With r2SCAN+SOC, we obtain for VPtGa [I4mm] a formation energy of -0.47 eV per atom.

Calculations on the (0001) surface plane of RhPt3Sb8 [R-3] (11.1 Å thick) with r2SCAN yield a work function of 4.59 eV.

With HSE06, we obtain for a neutral vacant cobalt site in TiCo2Al3 [P4/mmm] (24-atom supercell, elemental reference states) (remark: doubtful: it includes the strain energy of another functional's geometry) a formation energy of 1.01 eV.

With HSE03, we obtain for the (1 1 0) surface plane of AgInBi [F-43m] (9.6 Å thick) (remark: doubtful: it includes the strain energy of another functional's geometry) a surface energy of 0.40 J/m².

Calculations on CaY2Cu6 [P6/mmm] with r2SCAN+SOC (remark: doubtful: it includes the strain energy of another functional's geometry) yield a formation energy of -0.18 eV per atom.

Calculations on substitutional lanthanum in body-centered cubic Nb (substituted fraction x = 1/32) with r2SCAN+SOC yield a density of states within about 0.4 eV of the Fermi level of 1.343 states/eV per atom.

With LAK, we obtain for the (10-10) surface plane of beta-NaN3 (8.4 Å thick) an ionization potential of 4.34 eV.

Calculations on neutral oxygen at an interstitial site in Rh3CoAl4 [P4/mmm] (32-site supercell) with HSE06 yield a density of states within about 0.4 eV of the Fermi level of 0.163 states/eV per atom, a spin polarisation near the Fermi level of 24.38 %, a net spin moment of the cell of 2.386 μB and a largest spin moment on one atom of 1.189 μB.

Calculations on Zr2MoO6 [C2/m] with LDA yield a calculated band gap of 0.00 eV.

Calculations on Cr2Pt6B [Fm-3m] with MS-PBEl (remark: doubtful: it includes the strain energy of another functional's geometry) yield a formation energy of -0.30 eV per atom.

Calculations on Ga2SnI6 [R3] with rVV10 yield a formation energy of -0.83 eV per atom.

Calculations on Bi substituting for Se in KAgCdSe2 [P-1] (1 in 12) with ωB97X yield a calculated gap between filled and empty levels of 4.988 eV, a net spin moment of the cell of 1 μB and a largest spin moment on one atom of 0.340 μB.

With r2SCAN, we obtain for the (1 1 0) surface plane of NbRhAl2 [P4/mmm] (10.4 Å thick) a density of states within about 0.2 eV of the Fermi level of 0.529 states/eV per atom.

With B1WC, we obtain for a substitutional titanium impurity at the vanadium site in Na2NbVS4 [P-6m2] (substituted fraction x = 1/4) (remark: doubtful) a net spin moment of the cell of 0.500 μB and a largest spin moment on one atom of 0.318 μB.

Calculations on the (010) surface of HfPtSi2 [Pmn21] (5.7 Å film) with PBEsol (remark: doubtful) yield a density of states within about 0.2 eV of the Fermi level of 0.429 states/eV per atom.

Calculations on SnPbGe3Si [Cm] with PBEsol yield a calculated band gap of 0.00 eV.

With PBEsol, we obtain for Rb2MgCl2Br2 [I4/mmm] a bulk modulus of 21 GPa.

Calculations on the (001) surface of NiTa2O6 [P42/mnm] (18.0 Å film) with EV93 yield a net magnetic moment of 0.22 μB per atom.

Calculations on a thin film exposing the (100) face of Ta5Ga3 (with a thickness of about 10 Å) with PBEsol yield a work function of 4.47 eV.

With r2SCAN, we obtain for Sn substituting for Sb (site 4 of 7) in In5Al3PSb7 [Pm] (1 in 14) a calculated gap between filled and empty levels of 0.000 eV.

With PET-OMAD-S (machine-learned potential), we obtain for the (100) surface of CaPd4In2 [P42/mnm] (3.9 Å film) a surface energy of 1.27 J/m².

Calculations on the (0 1 0) surface plane of NaHClBr [Cm] (6.6 Å thick) with r2SCAN yield a surface energy of 0.16 J/m².

Calculations on the (0 0 1) surface plane of Pt2AuAg8 [C2/m] (6.1 Å thick) with r2SCAN yield a work function of 4.50 eV.

With r2SCAN, we obtain for the (1 0 1) surface plane of BaCaGa [P4/nmm] (4.3 Å thick) a work function of 2.36 eV.